{"compound": "wurtzite AlN co-doped with Be (12.5% of cation sites) and Si (12.5% of cation sites)", "system": "zero stress, one Al36Be6Si6N48 special quasirandom structure (SQS)", "method": "DFT-HSE06", "static permittivity perpendicular to c (at fixed strain)": 8.38, "static permittivity along c (at fixed strain)": 9.95}
{"compound": "B-substituted wurtzite AlN (16.7% cation-site substitution)", "system": "(0001) film, +1% epitaxial strain, one Al40B8N48 SQS supercell", "method": "DFT-r2SCAN", "remark": "not checked against measurements", "static permittivity perpendicular to c (at fixed strain)": 9.27, "static permittivity along c (at fixed strain)": 10.13}
{"compound": "B-substituted wurtzite Al0.67Sc0.33N (16.7% cation-site substitution)", "system": "(0001) film, -2% epitaxial strain, one Al24Sc16B8N48 SQS supercell", "method": "DFT-PBEsol", "remark": "not checked against measurements", "static permittivity perpendicular to c (at fixed strain)": 11.55, "static permittivity along c (at fixed strain)": 16.77}
{"compound": "Lu-substituted wurtzite AlN (8.33% cation-site substitution)", "system": "(0001) film, 0% epitaxial strain, one Al44Lu4N48 SQS supercell", "method": "DFT (LDA)", "remark": "not checked against measurements", "static permittivity perpendicular to c (at fixed strain)": 8.50, "static permittivity along c (at fixed strain)": 10.33}
{"compound": "Y-doped wurtzite AlN (25% of cations replaced), dopants in full columns along [0001]", "system": "Al36Y12N48 supercell, cell shape and volume relaxed to zero stress", "method": "DFT (LDA)", "static permittivity perpendicular to c (at fixed strain)": 10.46, "static permittivity along c (at fixed strain)": 12.34}
{"compound": "wurtzite ZnO with 4.17% uncompensated vacancies on the oxygen sublattice", "system": "Zn48O46 supercell, cell shape and volume relaxed to zero stress", "method": "DFT (LDA)", "remark": "not checked against measurements", "static permittivity perpendicular to c (at fixed strain)": 9.59, "static permittivity along c (at fixed strain)": 10.26}
{"compound": "wurtzite Al0.67Sc0.33N alloyed with Hf at 2.08% of the metal sites and C at 2.08% of the non-metal sites", "system": "zero stress, one Al31Sc16HfCN47 special quasirandom structure (SQS)", "method": "DFT-HSE06", "static permittivity perpendicular to c (at fixed strain)": 9.43, "static permittivity along c (at fixed strain)": 13.70}
{"compound": "wurtzite AlN with Ti on 4.17% of the cation sites and C on 4.17% of the anion sites", "system": "stress-free, one quasi-random Al46Ti2C2N46 cell", "method": "DFT-PBEsol", "static permittivity perpendicular to c (at fixed strain)": 8.64, "static permittivity along c (at fixed strain)": 10.77}
{"compound": "Y-substituted wurtzite GaN (16.7% cation-site substitution)", "system": "(0001) film, -1% epitaxial strain, one Ga40Y8N48 SQS supercell", "method": "DFT (LDA)", "remark": "not checked against measurements", "static permittivity perpendicular to c (at fixed strain)": 10.67, "static permittivity along c (at fixed strain)": 12.43}
{"compound": "wurtzite Al0.67Sc0.33N with Y on 16.7% of the cation sites", "system": "(0001) film at -1% biaxial strain, one quasi-random Al24Sc16Y8N48 cell", "method": "r2SCAN+rVV10", "remark": "not checked against measurements", "static permittivity perpendicular to c (at fixed strain)": 10.54, "static permittivity along c (at fixed strain)": 14.76}
{"compound": "Gd-substituted wurtzite Al0.75Sc0.25N (16.7% cation-site substitution)", "system": "zero stress, one Al28Sc12Gd8N48 special quasirandom structure (SQS)", "method": "DFT-r2SCAN", "static permittivity perpendicular to c (at fixed strain)": 10.60, "static permittivity along c (at fixed strain)": 14.34}
{"compound": "wurtzite AlN co-doped with Ca (8.33% of cation sites) and Zr (8.33% of cation sites)", "system": "zero stress, one Al40Ca4Zr4N48 special quasirandom structure (SQS)", "method": "DFT-r2SCAN", "static permittivity perpendicular to c (at fixed strain)": 9.03, "static permittivity along c (at fixed strain)": 11.33}